First-principles data

the ligand-dissociation step Ru(cyclo[CCHCHCHCH])* ⟶ Ru* + cyclo[CCHCHCHCH]* at the Ru(10-15) surface was studied in RPBE//rev-vdW-DF2 (remark: this method puts whole depositions too far uphill), where its reaction energy E_rxn, non-interacting separate adsorbates equals 0.13 eV.
Within RPBE//rev-vdW-DF2, the reaction CH3CH2CH* → CH3CH2C* + H* on Co/Si-terminated CoSi(100) (remark: not checked against measurements) is found to have a reaction energy E_rxn, non-interacting separate adsorbates of 0.51 eV.
The reaction N-H* + MoCl5 → N-MoCl4* + HCl at a full inhibitor layer of acetic acid (bound by AcOH + NH2* → C2H3O2* + NH3; 4.3 per nm²), less one molecule per cell, on a-Si3N4 with an areal density of 4.3 per nm² for NH2 and 4.3 per nm² for NH (1.16 nm² cell) was studied in HSE06-D3(BJ)//r2SCAN+rVV10 (remark: not checked against measurements; its edge-sharing tetrahedra may be unusually reactive; one patch of a glass that a learned potential made; the slab has a lower form), where its ΔEr for non-interacting reactants going to non-interacting products equals -0.79 eV.
the surface reaction C2(ad) → 2 C(ad) on the (Al,Rh)-terminated RhAl(110) slab was studied in rev-vdW-DF2 (remark: not checked against measurements), where its reaction energy E_rxn, non-interacting separate adsorbates equals 1.93 eV.
the reaction MoHCp(CO)* → MoH(Cp)* + CO* on Mo(110) was studied in r2SCAN+rVV10//rev-vdW-DF2 (remark: this method puts whole depositions too far uphill), where its reaction energy E_rxn, non-interacting separate adsorbates equals 0.66 eV.
Within RPBE//rev-vdW-DF2, the reaction CH2C* → CH2* + C* on Cu(111) (remark: not checked against measurements) is found to have a reaction energy E_rxn, non-interacting separate adsorbates of 2.54 eV.
The reaction Ga(CH3)3(g) → Ga(CH3)2* + CH3* (dissociative adsorption; Ga(CH3)2 goes to the As atom and CH3 to the Ga atom) at two bonded surface atoms (bare Ga and bare As) on clean Al0.5Ga0.5As(110) (1.36 nm² cell) was studied in rev-vdW-DF2//r2SCAN+rVV10 (remark: not checked against measurements; one random arrangement of the alloy), where its reaction energy ΔE, separated reactants → product equals -1.15 eV.
Within optB88-vdW//rev-vdW-DF2, the bond scission of adsorbed CH3CH2CHC that gives CH2CH2CHC* and H* on iridium (211) (remark: not checked against measurements) is found to have a reaction energy E_rxn, non-interacting separate adsorbates of -0.27 eV.
Within ωB97M-V//r2SCAN+rVV10, the reaction [C2H5O]* + MoO2Cl2 → Cl* + [C2H5O]MoO2Cl at a full inhibitor layer of ethanol (bound by EtOH + OH* → C2H5O* + H2O; 4.7 per nm²), less one molecule per cell, on amorphous Ta2O5 film surface with an areal OH density of 4.7/nm² (1.27 nm² cell) (remark: not checked against measurements; one patch of a glass that a learned potential made; the slab has a lower form) is found to have a ΔEr for non-interacting reactants going to non-interacting products of 0.21 eV.
Within ωB97M-V//r2SCAN+rVV10, the reaction O-H* + SiMe2Cl2 → O-SiMe2Cl* + HCl (SiMe2Cl2 = dichlorodimethylsilane) on amorphous Al2O3 film surface with an areal OH density of 7.2/nm² (1.11 nm² cell) (remark: not checked against measurements; one patch of a glass that a learned potential made; the slab has a lower form) is found to have a ΔEr for non-interacting reactants going to non-interacting products of -0.62 eV.
The reaction O-[C5H13O2Si]* + Hf(NMe2)4 → O-Hf(NMe2)3* + [C5H13O2Si]NMe2 (Hf(NMe2)4 = tetrakis(dimethylamido)hafnium) at a full inhibitor layer of trimethoxy(propyl)silane (bound by Si(nPr)(OMe)3 + H* → SiC5H13O2* + CH4O; 2.8 per nm²), less one molecule per cell, on amorphous SiO2 film surface with an areal OH density of 4.1/nm² (1.45 nm² cell) was studied in HSE06-D3(BJ)//r2SCAN+rVV10 (remark: not checked against measurements; one patch of a glass that a learned potential made; the slab has a lower form), where its adsorbed-product state energy with respect to the isolated reactants equals 0.02 eV and its ΔEr for non-interacting reactants going to non-interacting products equals -0.54 eV.
The reaction HfCl4 → HfCl3* + Cl* at a full inhibitor layer of acetylacetone (enol) (bound by Hacac → C5H7O2* + ½ H2; 2.7 per nm²) on clean (110) surface of tungsten (1.48 nm² cell) was studied in optB88-vdW//r2SCAN+rVV10 (remark: not checked against measurements), where its adsorbed-product state energy with respect to the isolated reactants equals -0.18 eV.
Within r2SCAN+rVV10, the reaction [C4H9S]* + HfCp2Me2 → Me* + [C4H9S]Hf(C5H5)2Me (HfCp2Me2 = bis(cyclopentadienyl)dimethylhafnium) at a full inhibitor layer of butanethiol (bound by BuSH + OH* → C4H9S* + H2O; 3.3 per nm²), less one molecule per cell, on amorphous HfO2 film surface with an areal OH density of 6.7/nm² (1.19 nm² cell) (remark: not checked against measurements; one patch of a glass that a learned potential made) is found to have an adsorbed-product state energy with respect to the isolated reactants of 0.29 eV and a ΔEr for non-interacting reactants going to non-interacting products of 1.52 eV.
the reaction Ti(Cp)* → Ti* + (Cp)* on Si-terminated C49-TiSi2(021) (axes a < c < b) was studied in rev-vdW-DF2 (remark: this method puts whole depositions too far uphill), where its reaction energy E_rxn, non-interacting separate adsorbates equals 1.97 eV.
Within HSE06-D3(BJ)//r2SCAN+rVV10, the reaction PHC(CH3)3* → PC(CH3)3* + H* (decomposition of an adsorbed fragment; the group's H moves to a surface Si atom that is three or more bonds from its site, and its P atom bonds to a surface Si atom that is two bonds from its site) at the two atoms of one dimer (Si-PHC(CH3)3 and Si-H) on otherwise clean Si(001)-2×1 (2.36 nm² cell) (remark: not checked against measurements) is found to have a reaction energy (negative = exothermic) of -0.27 eV and an E_rxn to the product, at the best site located of -0.57 eV.
the reaction Al(acac)(CH3)2* → Al(acac)(CH3)* + CH3* on Al/Co-terminated CoAl(110) (acac: acetylacetonate) was studied in rev-vdW-DF2 (remark: this method puts whole depositions too far uphill; the program warned about an electronic state), where its reaction energy E_rxn, non-interacting separate adsorbates equals -0.42 eV.
Within optB88-vdW//rev-vdW-DF2, CoH(PF3)3(a) → CoH(PF3)2(a) + PF3(a) at the Si-terminated CoSi2(111) surface (remark: this method puts whole depositions too far uphill) is found to have a reaction energy E_rxn, non-interacting separate adsorbates of -0.73 eV.
the surface dissociation step CH3CCHCCH2* + * → CH2CCHCCH2* + H* on Al/Ni-terminated NiAl(110) was studied in optB88-vdW//rev-vdW-DF2 (remark: not checked against measurements), where its reaction energy E_rxn, non-interacting separate adsorbates equals 0.23 eV.
the reaction Ru(CH3)F4* + H* → RuF4* + CH4* on Al-terminated RuAl(100) was studied in r2SCAN+rVV10//rev-vdW-DF2 (remark: this method puts whole depositions too far uphill), where its reaction energy E_rxn, non-interacting separate adsorbates equals -0.47 eV.
Within RPBE//rev-vdW-DF2, the elementary step SiCl3OH* + * → SiCl3* + OH* on tetragonal WSi2(112) with Si termination (remark: not checked against measurements) is found to have a reaction energy E_rxn, non-interacting separate adsorbates of -1.09 eV.
The etch step (*Si)SiF3 + HF(g) + H2O(g) → *SiH + H2O(g) + SiF4(g) (HF breaking the last Si-Si back bond, with H2O as the proton's relay; once the site has reacted with 2 HF) on Si0.5Ge0.5(100)-(2×1), with one H on each dimer atom (at the Si that starts bonded to F at 1.58, F at 1.59, F at 1.59 and Si at 2.33 Å, whose 2.33 Å bond breaks, 1.22 nm² cell) was studied in rev-vdW-DF2//r2SCAN+rVV10 (remark: not checked against measurements; may include the relief of strain in an etched pit; one random arrangement of the alloy), where its ΣE(isolated products) − ΣE(isolated reactants) equals -1.23 eV, its ΔE (separated reactants → adsorbed products) equals -1.79 eV and its energy to remove the two co-adsorbed product molecules to the gas phase equals 0.56 eV.
the reaction Ti(CH3)(NH3)Cp2* → Ti(CH3)(NH2)Cp2* + H* on N/Ti-terminated TiN(100) was studied in r2SCAN+rVV10//rev-vdW-DF2 (remark: this method puts whole depositions too far uphill), where its reaction energy E_rxn, non-interacting separate adsorbates equals -0.28 eV.
Within r2SCAN+rVV10//rev-vdW-DF2, SiH3N(CH3)2(a) → SiH2N(CH3)2(a) + H(a) on the Si-terminated (110) face of Mo3Si (remark: not checked against measurements) is found to have a reaction energy E_rxn, non-interacting separate adsorbates of 0.29 eV.
cyclo[C(CHCH)CCHCHCH]* + * → cyclo[C(CCH)CCHCHCH]* + H* over Rh(211) was studied in r2SCAN+rVV10//rev-vdW-DF2 (remark: not checked against measurements; the slab's lower magnetic state isn't used), where its reaction energy E_rxn, non-interacting separate adsorbates equals -0.31 eV.